DFT results

SiF2I2 structure; PBE-D3; U_latt: 55.1 kJ mol⁻¹; molar volume V_m: 89.0 cm³/mol; theoretical density: 3.59 g/cc